DFT results

Task: estimate the r2SCAN result for a Ga atom (bonded to 4 O; 3.79 Å from the defect) at an O vacancy holding one H (charge -1; as H on metal; the missing O was bonded to 3 Ga; nearest metals Ga at 1.4 Å, Ga at 1.7 Å, Ga at 2.1 Å, Ga at 3.1 Å and Ga at 3.5 Å) in am-Ga2O3 (remark: such values missed their lab check; a learned potential made the glass; metals trap two of the electrons).
Answer: quadrupole coupling C_Q of ⁷¹Ga 14.1 MHz and field-gradient asymmetry η 0.80

Q: What does ωB97X-D3(BJ) give for the gas-phase protolysis IrF6 + CH3C(O)OH → Ir(CH3C(O)O)F5 + HF?
A: The activation entropy at 298 K and 1 bar (from separated reactants, quartet path) is -128.4 J/(mol K) and the zero-point contribution to the activation enthalpy (from separated reactants, quartet path) is -10.7 kJ/mol.